Within r2SCAN+rVV10, the reaction Ta-N + H2O → Ta-OH + H-N of one molecule with one Ta-N bond in amorphous Ta3N5 (at one 2.06 Å bond picked for a low transition state, with the attacked Ta bonded to 6 N, and the leaving N to 3 Ta at angles of 103° and 119° to the bond) (remark: a learned potential made the glass; other bonds change too) is found to have a zero-point contribution to the precursor-state energy (referenced to the gas-phase molecule and pristine glass) of 0.10 eV.
Within RPBE//r2SCAN+rVV10, the etch step *RuO + *O → RuO2(g) (the Ru is an adatom, and takes O from the terrace) on Ru(0001) with its terrace covered by 4.0 O per nm² (1.01 nm² surface cell) (remark: not checked against measurements; a structure isn't fully relaxed) is found to have a reaction energy with the product kept adsorbed in its lowest-energy geometry found of -0.15 eV.
the gas-phase reaction Hf(NMe2) → Hf + NMe2 was studied in r2SCAN-D4//PBE0-D3(BJ) (remark: not checked against measurements; spin-orbit coupling is treated only roughly), where its BDE at 298 K equals 334.0 kJ/mol.
The reaction Si-H + HCl → Si-Cl + H2 of one molecule with one Si-H bond in a-SiC:H with 42 at.% H (modeled as Si₄₀C₄₄H₆₀) (at one 1.49 Å bond picked for a low transition state and for a low product, with the attacked Si bonded to 1 H and 3 C, and the leaving H to 1 Si) was studied in r2SCAN+rVV10 (remark: this method missed its lab check on reaction energies; the glass is a bond-switching model), where its reaction free energy ΔG (T = 25 °C, p = 1 bar for each gas, byproduct desorbed into the gas) equals -1.09 eV, its reaction free energy ΔG (T = 400 °C, p = 1 bar for each gas, byproduct desorbed into the gas) equals -1.01 eV and its reaction free energy ΔG (T = 900 °C, p = 1 bar for each gas, byproduct desorbed into the gas) equals -0.93 eV.
Within rev-vdW-DF2 on r2SCAN+rVV10 geometries, the reaction Si-N + H2O → Si-OH + H-N of one molecule with one Si-N bond in a-SiCN:H with 21 at.% H (modeled as Si₄₆N₃₂C₂₆H₂₈) (one representative bond, length 1.81 Å, reacting Si center with 3 N and 1 C neighbors, departing N with 3 Si at 113° and 121° relative to the bond) (remark: barely checked against measurements; the glass is a bond-switching model; other bonds change too; this glass's gap and easiest reactions may be those of defects; probably about 0.2 eV too low, to judge by coupled cluster on molecules; the highest of 2 saddles) is found to have an ETS (vs. free gas + empty glass) of 1.61 eV and an activation barrier ΔE‡ referenced to the molecule's most stable precursor state at the bond of 1.84 eV.
a free pair of neutral oxygen and antimony atoms (most stable electronic state found, E = 0 for the dissociated atoms) was studied in scalar-relativistic Hartree-Fock (remark: not checked against measurements), where its interaction energy at a separation of 0.2 Å equals 7614.0 eV, its interaction energy at a separation of 0.25 Å equals 4699.9 eV, its interaction energy at a separation of 0.3 Å equals 3089.2 eV, its interaction energy at a separation of 0.35 Å equals 2149.3 eV, its interaction energy at a separation of 0.4 Å equals 1553.2 eV and its interaction energy at a separation of 0.45 Å equals 1138.3 eV.
Within PBE0-D3(BJ)//ωB97X-D3(BJ), the gas-phase dissociative electron attachment e⁻ + Ni(iPr-amd) → Ni⁻ + iPr-amd (iPr-amd: N,N'-diisopropylacetamidinato) (remark: not checked against measurements) is found to have a thermochemical threshold at 0 K of 2.11 eV.
Within HSE06 on r2SCAN+rVV10 geometries, a polar o-phase (Pca21) HfO₂ (001) film with 6 layers of metal ions and vacuum on both sides (polar axis along c, 4 H₂O adsorbed on each surface and 1 H⁺ transferred from the positive to the negative surface per 26 Å² cell) (remark: not checked against measurements; some molecules are loosely bound and turn easily; sensitive to the arrangement of H; the k-mesh can miss a band edge) is found to have an ionisation energy of the positively polarised face of 7.39 eV, an ionisation potential at the negatively polarised face of 7.32 eV, a P+ surface electron affinity of 1.39 eV, an electron affinity E_vac − EC on the side with negative bound polarization charge of 1.32 eV and a theoretical band-gap energy (counting any surface states) of 6.00 eV.
layered hexagonal Al₀.₇₅Sc₀.₂₅N (layers constrained to be planar) doped with 18.8% Mg on the cation sublattice and charge-compensated by 6.25% vacancies on the N sublattice (stress-free, Al₂₇Sc₁₂Mg₉N₄₅ SQS supercell, one configuration) was studied in r²SCAN (remark: not checked against measurements), where its lattice parameter a equals 3.457 Å and its c lattice parameter equals 4.298 Å.
An N atom (bonded to 2 C and Sn, and to Mo of the surface; one of 2 alike) of intact adsorbed Sn(NMe2)4 on clean Mo(110) surface (adsorbed at an areal density of 0.89/nm²) was studied in r2SCAN on r2SCAN+rVV10 geometries (remark: at best metastable, as a reacted form is lower), where its Bader charge on N in the ground state equals -1.28 e, its Bader charge on core-ionised N, counting the hole's positive charge equals -1.22 e and its core-hole-induced increase in the adsorbate's Bader electron count (overestimates CT) equals 0.66.
Within ωB97M-V without VV10//ωB97X-D3(BJ), gaseous WH4 (name: tungsten tetrahydride) is found to have a μ of 0.00 D.
Within r²SCAN, a Si vacancy in TiSi (Pnma) is found to have a ΔV_rel, 192-site supercell of -3.6 Å^3 and a distance from the vacancy to the nearest Si atom of 2.25 Å.
Within one-shot HSE06 on r2SCAN+rVV10 orbitals and geometries, a substrate-free brookite-type TiO₂ film ((001) orientation, 6 cation layers) (indexing cell: 9.2 × 5.4 × 5.1 Å, adsorbate: O (as peroxide), coverage per face: 2 O per 50 Å² cell) (remark: not checked against measurements) is found to have a surface formation energy (mean of both faces, relative to the crystal and free O2 at 0 K) of 1.50 J m⁻², a reaction energy per O added to the bare film as a peroxide from O₂ (negative if favourable) of 0.871 eV and an ionization potential change ΔI compared with the bare slab (bulk valence band top to vacuum level, both faces averaged) of 0.23 eV.
Within r²SCAN, a Zn atom (bonded to 4 O; 3.34 Å from the defect) at an O vacancy holding one H (charge -1; as H on metal; the missing O was bonded to 1 In, 1 Ga and 2 Zn; nearest metals Zn at 1.9 Å, Ga at 1.9 Å, In at 2.2 Å, Zn at 2.3 Å and Zn at 3.4 Å) in amorphous oxide with a metal composition of In:Ga:Zn = 5:1:6 (remark: such values missed their lab check; a learned potential made the glass; it may ionize in a larger cell; metals trap two of the electrons, and in HSE06 such forms are almost never as stable as charge +1) is found to have a C_Q(⁶⁷Zn) of 36.6 MHz and an EFG asymmetry parameter η of 0.33.
an isolated slab of 4 cation layers cut parallel to the (100) plane of β-Ga₂O₃ (space group C2/m) (indexed with a = 12.2 Å, b = 3.0 Å, c = 5.8 Å, no adsorbates) was studied in one-shot HSE06 on r2SCAN+rVV10 orbitals and geometries (remark: not checked against measurements; the k-mesh can miss a band edge), where its electron affinity from the bulk CBM, averaged over both surfaces equals 4.08 eV.
the elementary step CH₂CH₂CHC* + * → CHCH₂CHC* + H* on Rh(211) was studied in RPBE//rev-vdW-DF2 (remark: not checked against measurements), where its energy change of the surface reaction, each species adsorbed on its own equals -0.09 eV.
Within HSE06 on r2SCAN geometries, an O atom (neighbours Ga at 1.83 Å (which has 4 O), In at 1.99 Å (4 O), Zn at 2.04 Å (4 O); 2.85 Å from the defect) at an O vacancy (charge 0; the missing O was bonded to 2 In and 1 Zn; nearest metals In at 1.8 Å, Zn at 2.1 Å, In at 2.5 Å, Ga at 3.1 Å and Ga at 3.6 Å) in amorphous InGaZnO4 of low density (5.24 g/cm³) (remark: such values missed their lab check; a learned potential made the glass) is found to have a ¹⁷O quadrupolar coupling constant C_Q of 5.38 MHz and an EFG asymmetry parameter η of 0.84.
Within PBEsol (partly with r2SCAN force constants) + T-matrix and Boltzmann transport, Ca substituting for Zn in ZnO (1 × 10²⁰ neutral defects per cubic centimeter) (remark: the same calculation in r2SCAN missed its lab check; the longest shear waves are probably too slow) is found to have an average inverse relaxation time for phonon-defect scattering at 0.5 THz of 0.063 ns⁻¹ and an average inverse relaxation time for phonon-defect scattering at 1 THz of 0.75 ns⁻¹.
the Σ5 (210)[001] symmetric tilt grain boundary in CsCl-type NiAl was studied in r2SCAN + Landauer transport (remark: this method missed its lab check on pure metals' clean boundaries), where its area-normalized resistance equals 0.816 fΩ m², its mean probability of electron backscattering at the interface equals 45.3 % and its Landauer conductance divided by cross-sectional area equals 0.5558 ×10¹⁵ S/m².
the tetragonal polymorph of HfO₂ (P42/nmc) with 6.25% of its cation sites taken by In and 6.25% by Ta (stress-free, Hf₂₈In₂Ta₂O₆₄ SQS supercell, one configuration) was studied in DFT-LDA (remark: not checked against measurements), where its shortest edge length of the pseudo-cubic unit cell equals 5.015 Å, its pseudocubic lattice parameter bpc, with apc ≤ bpc ≤ cpc equals 5.015 Å and its longest cell edge in the pseudocubic setting equals 5.130 Å.
the cyclic fragment cyclo[CH₂CH₂CH₂CH₂CH₂CH₂CH₂CH] on the Si-terminated PtSi(011) slab (cell axes b < a < c) was studied in rev-vdW-DF2 (remark: this method missed its lab check), where its formation energy (reference species: CH₄(g), H₂(g)) equals 4.54 eV.
Within GGA-PBEsol, tetragonal P42/nmc Hf₀.₅Zr₀.₅O₂ with Co substituting 9.38% of the cation sites and charge-compensating vacancies on 4.69% of the O sites (stress-free, Zr₁₅Hf₁₄Co₃O₆₁ SQS supercell, one configuration) (remark: the same calculation in r2SCAN+rVV10 missed its lab check; the tetragonal cell is distorted, and is tetragonal only on average; the gap is narrow, which makes responses unsure) is found to have a ⟨ε^S⟩, static relative permittivity of 30.5, a lowest eigenvalue of the clamped static dielectric tensor of 23.3, an intermediate principal clamped static permittivity ε^S of 30.3 and a highest principal component of the static clamped-strain permittivity of 38.0.
Within DFT-LDA, Li-Ga co-doped h-BN-like ZnO (8.33% Li, 8.33% Ga of cation sites), constrained to be planar (stress-free, Zn₄₀Li₄Ga₄O₄₈ SQS supercell, one configuration) (remark: not checked against measurements) is found to have a lattice parameter a of 3.359 Å and a c lattice parameter of 4.392 Å.
Within r²SCAN, wurtzite-structure AlN containing 16.7 at.% magnesium and 8.33 at.% tantalum relative to total cations (stress-free, Al₃₆Mg₈Ta₄N₄₈ SQS supercell, one configuration) (remark: the same calculation in HSE06 missed its lab check) is found to have a theoretical band-gap energy (counting any defect levels) of 2.35 eV.
the aqueous species Ca(NH₃)(OH)(H₂O)₄⁺ (S = 0 state in an octahedral environment) was studied in B3LYP-D4/C-PCM with no outer waters, where its highest harmonic frequency equals 3879 cm-1.
Within ωB97X-D3(BJ), the transition state for the oxidative addition reaction Co(CO)₂(NO) + Si₂H₆ → Co(SiH₃)₂(CO)₂(NO) in the gas phase (S = 0 pathway, step 1 of 2) (remark: spin-contaminated) is found to have a length of the silicon–silicon bond that breaks during the reaction of 2.38 Å, a MBO of the breaking Si–Si bond of 0.82, a bond distance d_Co–Si of the shorter bond created by the reaction of 2.57 Å, a Co-Si Mayer index, shorter of the reaction's new bonds of 0.32, a Co-Si distance, longer of the reaction's new bonds of 2.79 Å and a Co–Si bond order (Mayer) for the longer of the bonds formed in the reaction of 0.24.
Within ωB97M-V without VV10//ωB97X-D3(BJ), gaseous LaBr (name: lanthanum monobromide) (remark: a ground state's spin is unsure; spin-contaminated) is found to have a μ of 3.92 D.
Within r2SCAN with HSE06 band edges, Cr on In's site in wurtzite InN (P63mc) (remark: an unsure finite-size correction; a charge may not be stable; this method missed its lab check on levels) is found to have a zero-phonon line (ZPL) for hole capture at q = +2 of 0.43 eV, a reorganization energy for hole capture by the q = +2 defect of 0.36 eV, a mean phonon energy of the q → q + 1 hole-capture transition with q = +2 of 76 meV, a S (Huang–Rhys, lower bound) for h⁺ capture at q = +2 of 4.7 and a classical barrier height Eb for nonradiative h⁺ capture at q = +2 of 0.00 eV.
Within rev-vdW-DF2, Al/Rh-terminated RhAl(110) with adsorbed CH₃CHO (remark: this method missed its lab check) is found to have an Ead (negative = bound) of -1.04 eV and a ΔEf (vs. CH₄(g), H₂O(g), H₂(g)) of 1.51 eV.
Within B2GP-PLYP-D3(BJ)//ωB97X-D3(BJ), gaseous B(allyl)Me2 (name: (allyl)dimethylborane) (remark: not checked against measurements; the ion is at best metastable) is found to have an adiabatic electron affinity (EA_a) of -0.76 eV and a VDE of the anion of 1.29 eV.
Within HSE06 on r2SCAN geometries, an O atom (bonded to 2 In and 1 Ga; 3.77 Å from the defect) at an O vacancy holding one H (charge +1; as H on metal; the missing O was bonded to 2 In and 1 Ga; nearest metals Ga at 1.9 Å, In at 2.0 Å, In at 2.1 Å, Ga at 3.4 Å and In at 3.6 Å) in amorphous In-Ga-O with In:Ga = 2:1 (remark: such values missed their lab check; a learned potential made the glass) is found to have a ¹⁷O quadrupolar coupling constant C_Q of 5.92 MHz.
Within r2SCAN + Boltzmann transport with a constant mean free path, Zr₂Ni₃Si₄ (Cmce) (r2SCAN-optimized geometry with lattice parameters a < c < b) (remark: this method missed its lab check; a component's sign depends on the scattering that is assumed; so anisotropic that a polycrystal's value can lie far from the mean) is found to have an ordinary Hall coefficient R0 at 295 K in a weak field parallel to a (negative for electron-like carriers) of 7.54 ×10⁻¹⁰ m³/C, a low-field Hall coefficient R0 for H ∥ b at T = 295 K of 2.42 ×10⁻¹⁰ m³/C, a low-field ordinary Hall coeff. (295 K, B ∥ c, n-type negative) of -0.746 ×10⁻¹⁰ m³/C and an orientationally averaged weak-field ordinary Hall coefficient at 295 K of 3.07 ×10⁻¹⁰ m³/C.